DFT results

r2SCAN meta-GGA predicts that LaCuSe2 in P21/c (at 300 K) has a phonon frequency below which 50% of the heat is carried for a grain size of 100 nm of 38 cm^-1 and a phonon frequency below which 90% of the heat is carried for a grain size of 100 nm of 112 cm^-1.
r2SCAN+rVV10 predicts that trigonal Bi2Sr2Te5 in P-3m1 (absolute temperature 300 K) has a phonon frequency below which 50% of the heat is carried for a grain size of 100 nm of 39 cm^-1 and a phonon frequency below which 90% of the heat is carried for a grain size of 100 nm of 96 cm^-1.
r2SCAN+rVV10 gives La2TeS2 in P-3m1 (at 300 K) a phonon frequency below which 50% of the heat is carried for a grain size of 100 nm of 61 cm^-1 and a phonon frequency below which 90% of the heat is carried for a grain size of 100 nm of 106 cm^-1.
r2SCAN+rVV10 predicts that orthorhombic ZnCaSrSbAs in Cmc21 (absolute temperature 600 K) has a phonon frequency below which 50% of the heat is carried for a grain size of 100 nm of 53 cm^-1 and a phonon frequency below which 90% of the heat is carried for a grain size of 100 nm of 117 cm^-1.
r2SCAN meta-GGA predicts that ZrS2 in P21/m (at 600 K) has a phonon frequency below which 50% of the heat is carried for a grain size of 100 nm of 84 cm^-1 and a phonon frequency below which 90% of the heat is carried for a grain size of 100 nm of 246 cm^-1.
r2SCAN meta-GGA gives hexagonal AlZnGd3S7 in P63 (absolute temperature 300 K) a phonon frequency below which 50% of the heat is carried for a grain size of 100 nm of 42 cm^-1 and a phonon frequency below which 90% of the heat is carried for a grain size of 100 nm of 110 cm^-1.
r2SCAN+rVV10 gives monoclinic GeTeSe in C2/m (absolute temperature 600 K) a phonon frequency below which 50% of the heat is carried for a grain size of 100 nm of 60 cm^-1 and a phonon frequency below which 90% of the heat is carried for a grain size of 100 nm of 104 cm^-1.
r2SCAN meta-GGA gives BaMg3TiN4 in Cm (at 300 K) a phonon frequency below which 50% of the heat is carried for a grain size of 100 nm of 146 cm^-1 and a phonon frequency below which 90% of the heat is carried for a grain size of 100 nm of 343 cm^-1.
r2SCAN+rVV10 gives AuPS2 in Pm (at 600 K) a phonon frequency below which 50% of the heat is carried for a grain size of 100 nm of 106 cm^-1 and a phonon frequency below which 90% of the heat is carried for a grain size of 100 nm of 227 cm^-1.
r2SCAN+rVV10 gives BaMnSiSe4 in P21/m (at 300 K) a phonon frequency below which 50% of the heat is carried for a grain size of 100 nm of 37 cm^-1 and a phonon frequency below which 90% of the heat is carried for a grain size of 100 nm of 100 cm^-1.
r2SCAN meta-GGA predicts that AlGeO3 in P-31m (at 300 K) has a phonon frequency below which 50% of the heat is carried for a grain size of 100 nm of 128 cm^-1 and a phonon frequency below which 90% of the heat is carried for a grain size of 100 nm of 326 cm^-1.
r2SCAN meta-GGA gives trigonal Th2N2Se in P-3m1 (absolute temperature 300 K) a phonon frequency below which 50% of the heat is carried for a grain size of 100 nm of 86 cm^-1 and a phonon frequency below which 90% of the heat is carried for a grain size of 100 nm of 151 cm^-1.
r2SCAN+rVV10 predicts that trigonal SnP2O6F2 in P-3 (absolute temperature 300 K) has a phonon frequency below which 50% of the heat is carried for a grain size of 100 nm of 68 cm^-1 and a phonon frequency below which 90% of the heat is carried for a grain size of 100 nm of 180 cm^-1.
r2SCAN+rVV10 predicts that hexagonal LaHBr2 in P63/mmc (absolute temperature 600 K) has a phonon frequency below which 50% of the heat is carried for a grain size of 100 nm of 53 cm^-1 and a phonon frequency below which 90% of the heat is carried for a grain size of 100 nm of 122 cm^-1.
r2SCAN+rVV10 gives monoclinic Zr2MgK2Se6 in C2/m (absolute temperature 300 K) a phonon frequency below which 50% of the heat is carried for a grain size of 100 nm of 50 cm^-1 and a phonon frequency below which 90% of the heat is carried for a grain size of 100 nm of 138 cm^-1.
r2SCAN+rVV10 predicts that rhombohedral Ca3Sr5Te8 in R-3m (absolute temperature 300 K) has a phonon frequency below which 50% of the heat is carried for a grain size of 100 nm of 58 cm^-1 and a phonon frequency below which 90% of the heat is carried for a grain size of 100 nm of 95 cm^-1.
r2SCAN meta-GGA gives monoclinic Ba3La2C5O15F2 in C2/m (absolute temperature 300 K) a phonon frequency below which 50% of the heat is carried for a grain size of 100 nm of 42 cm^-1 and a phonon frequency below which 90% of the heat is carried for a grain size of 100 nm of 160 cm^-1.
r2SCAN meta-GGA predicts that Mg6PdO8 in Fm-3m (at 600 K) has a phonon frequency below which 50% of the heat is carried for a grain size of 100 nm of 138 cm^-1 and a phonon frequency below which 90% of the heat is carried for a grain size of 100 nm of 418 cm^-1.
r2SCAN+U predicts that hexagonal Mn3CoO8 in P63mc (absolute temperature 300 K) has a phonon frequency below which 50% of the heat is carried for a grain size of 100 nm of 124 cm^-1 and a phonon frequency below which 90% of the heat is carried for a grain size of 100 nm of 265 cm^-1.
r2SCAN meta-GGA gives cubic FeMoSi in F-43m (absolute temperature 300 K) a phonon frequency below which 50% of the heat is carried for a grain size of 100 nm of 149 cm^-1 and a phonon frequency below which 90% of the heat is carried for a grain size of 100 nm of 281 cm^-1.
r2SCAN meta-GGA gives tetragonal MnNaSb in P4/nmm (absolute temperature 300 K) a phonon frequency below which 50% of the heat is carried for a grain size of 100 nm of 55 cm^-1 and a phonon frequency below which 90% of the heat is carried for a grain size of 100 nm of 120 cm^-1.
r2SCAN meta-GGA gives monoclinic ZnSrB2O5 in C2 (absolute temperature 600 K) a phonon frequency below which 50% of the heat is carried for a grain size of 100 nm of 56 cm^-1 and a phonon frequency below which 90% of the heat is carried for a grain size of 100 nm of 207 cm^-1.
r2SCAN meta-GGA gives BiPO4 in P21/m (at 300 K) a phonon frequency below which 50% of the heat is carried for a grain size of 100 nm of 62 cm^-1 and a phonon frequency below which 90% of the heat is carried for a grain size of 100 nm of 336 cm^-1.
r2SCAN meta-GGA gives orthorhombic Cu2Nd2O5 in Pbam (absolute temperature 300 K) a phonon frequency below which 50% of the heat is carried for a grain size of 100 nm of 78 cm^-1 and a phonon frequency below which 90% of the heat is carried for a grain size of 100 nm of 314 cm^-1.
r2SCAN meta-GGA gives rhombohedral ScInB2O6 in R-3 (absolute temperature 600 K) a phonon frequency below which 50% of the heat is carried for a grain size of 100 nm of 110 cm^-1 and a phonon frequency below which 90% of the heat is carried for a grain size of 100 nm of 285 cm^-1.
r2SCAN meta-GGA predicts that monoclinic CuYF5 in C2/c (absolute temperature 300 K) has a phonon frequency below which 50% of the heat is carried for a grain size of 100 nm of 76 cm^-1 and a phonon frequency below which 90% of the heat is carried for a grain size of 100 nm of 311 cm^-1.
r2SCAN meta-GGA gives hexagonal AlMgLa3S7 in P63 (absolute temperature 300 K) a phonon frequency below which 50% of the heat is carried for a grain size of 100 nm of 47 cm^-1 and a phonon frequency below which 90% of the heat is carried for a grain size of 100 nm of 165 cm^-1.
r2SCAN meta-GGA predicts that cubic Cr4InAgS8 in F-43m (absolute temperature 300 K) has a phonon frequency below which 50% of the heat is carried for a grain size of 100 nm of 63 cm^-1 and a phonon frequency below which 90% of the heat is carried for a grain size of 100 nm of 196 cm^-1.
r2SCAN+U predicts that rhombohedral Ni4MgO8 in R-3m (absolute temperature 300 K) has a phonon frequency below which 50% of the heat is carried for a grain size of 100 nm of 146 cm^-1 and a phonon frequency below which 90% of the heat is carried for a grain size of 100 nm of 322 cm^-1.
r2SCAN+rVV10 predicts that monoclinic Cu2SiTe3 in Cc (absolute temperature 300 K) has a phonon frequency below which 50% of the heat is carried for a grain size of 100 nm of 46 cm^-1 and a phonon frequency below which 90% of the heat is carried for a grain size of 100 nm of 100 cm^-1.
r2SCAN meta-GGA predicts that monoclinic lithium beryllium silicate (Li2BeSiO4) in Pc (absolute temperature 300 K) has a phonon frequency below which 50% of the heat is carried for a grain size of 100 nm of 149 cm^-1 and a phonon frequency below which 90% of the heat is carried for a grain size of 100 nm of 292 cm^-1.
r2SCAN meta-GGA predicts that Bi2O2(SeO4) in Ccce (at 300 K) has a phonon frequency below which 50% of the heat is carried for a grain size of 100 nm of 81 cm^-1 and a phonon frequency below which 90% of the heat is carried for a grain size of 100 nm of 309 cm^-1.